formula, system, theory, remark, result
gaseous ReS, name: rhenium monosulfide, B2GP-PLYP-D3(BJ)//ωB97X-D3(BJ), not checked against measurements; a ground state's spin is unsure; spin-contaminated, ionisation energy (vertical) 8.17 eV; adiabatic ionization energy (AIE) 8.10 eV
gaseous BF2Cl, name: chlorodifluoroborane, ωB97M-V//ωB97X-D3(BJ), -, ionisation energy (vertical) 12.87 eV; adiabatic ionization energy (AIE) 12.45 eV
gaseous Ga(O2CH)2, name: bis(formato)gallium, r2SCAN-D4//ωB97X-D3(BJ), not checked against measurements, ionisation energy (vertical) 8.63 eV; adiabatic ionization energy (AIE) 7.24 eV; E(neutral) − E(anion) with both at the neutral equilibrium geometry 1.46 eV; adiabatic EA (anion rearranges during geometry optimization) 2.48 eV; vertical detachment energy of the rearranged anion 3.47 eV
gaseous AlMe2(acac), name: (acetylacetonato)dimethylaluminium, r2SCAN-D4//ωB97X-D3(BJ), not checked against measurements, ionisation energy (vertical) 8.08 eV; adiabatic ionization energy (AIE) 7.76 eV; E(neutral) − E(anion) with both at the neutral equilibrium geometry 0.35 eV; AEA 0.79 eV; VDE (anion) 1.03 eV
gaseous nPrCHO, name: butanal, PBE0-D3(BJ)//ωB97X-D3(BJ), -, ionisation energy (vertical) 9.74 eV; adiabatic ionization energy (AIE) 9.50 eV
gaseous n-C3F7I, name: heptafluoro-1-iodopropane, PBE0-D3(BJ)//ωB97X-D3(BJ), -, ionisation energy (vertical) 10.30 eV; adiabatic ionization energy (AIE) 9.97 eV
gaseous Mo(CO)6, name: hexacarbonylmolybdenum, ωB97M-V//ωB97X-D3(BJ), far from the other functionals, ionisation energy (vertical) 8.34 eV; adiabatic ionization energy (AIE) 7.96 eV
gaseous SeH(vinyl), name: hydrido(vinyl)selenium, CCSD(T)//ωB97X-D3(BJ), not checked against measurements, ionisation energy (vertical) 8.74 eV; adiabatic ionization energy (AIE) 8.65 eV